DFT (r2SCAN) gives a substitutional sulfur impurity at the nitrogen site in MgGeN2 (I-42d, #122) (substitution level 1/20) a substitution energy of 2.68 eV.

DFT (r2SCAN) predicts that a substitutional sulfur impurity at the nitrogen site (next to 3 Mo and 3 V) in TiVMo2N4 (P-6m2, #187) (substitution level 1/16) has a substitution energy of 1.67 eV.

DFT (r2SCAN) gives Sr4Se3Te (I4/mmm) a c44 of 20.91 GPa, a Hill-averaged Poisson ratio of 0.229, an isotropic aggregate VP of 4.156 km s⁻¹, a transverse sound velocity vt of the polycrystalline aggregate of 2.463 km s⁻¹ and a Debye temperature ΘD from the average sound velocity of 253.9 K.

hybrid DFT (HSE06) predicts that a neutral titanium antisite on the aluminum site (site 4 of 6) in Ti3TaPt2Al6 (Imm2, #44) (24-atom host supercell) (remark: doubtful: the average over energy may be far from the value at the Fermi level itself, and can even change the other way) has a DOS within ~0.4 eV of EF of 0.494 states/eV per atom.

HISS predicts that a substitutional tantalum impurity at the zirconium site in Zr4NbGa3 (I4/mcm, #140) (dopant: Ta, 6.25%) has a DOS within ~0.4 eV of EF of 0.706 states/eV per atom.

WC gives a neutral sulfur vacancy (site 3 of 3) in Ni2GaS3 (Cc, #9) (relative to the pure elements, supercell of 36 atoms) (remark: doubtful: it includes the strain energy of another functional's geometry) an E_f of 3.07 eV.

HSE06+D3(BJ) predicts that a 2D slab of AgS2 (Fmmm, #69) (1L) has a calculated energy gap of 0.95 eV.

hybrid DFT (HSE06) gives Al substituting for Ga (8-fold site) in CaRhGa3 (I4mm) (1 in 15) a DOS within ~0.4 eV of EF of 0.402 states/eV per atom.

AM05 gives Ca4CdCu3O8 (I4/mmm, #139) (remark: doubtful: it includes the strain energy of another functional's geometry) a ΔH_mix relative to CaCuO2 (P4/mmm) and CaCdO2 (P4/mmm) of -2.177 meV atom⁻¹.

hybrid DFT (HSE06) gives Ti4CoIr3As4 (P-43m, #215) a density ρ of 9.621 g/cm^3, an average nearest-neighbor distance of 2.460 Å, an a-axis lattice constant of 5.794 Å, an average distance from Ir to its 8 nearest neighbors of 2.534 Å and an average distance from Co to its 8 nearest neighbors of 2.435 Å.

hybrid DFT (HSE06) predicts that the (11-20) surface of Mo2CrRuN4 (P3m1, #156) (t_film = 7.0 Å) has a WF of 4.48 eV.

DFT (LDA) gives TaMo3Se6Te2 (Cm, #8) a calculated energy gap of 0.00 eV.

DFT-PBEsol gives a substitutional rubidium impurity at the cesium site in Cs2SbOF5 (I4mm, #107) (substitution level 1/8) a substitution energy of 0.15 eV.

PET-OMat-S (machine-learned potential) gives ScCo2BSi (I4mm, #107) an average volume per atom of 11.8 A^3/atom.

hybrid DFT (HSE06) predicts that a neutral fluorine self-interstitial in FrPbCO3F (P-6m2, #187) (relative to the pure elements, supercell of 28 atoms) (remark: doubtful: it includes the strain energy of another functional's geometry) has an E_f of 0.13 eV.

BLYP gives a substitutional iridium impurity at the copper site in low-temperature orthorhombic La2CuO4 (substitution level 1/4) a DOS within ~0.4 eV of EF of 0.141 states/eV per atom.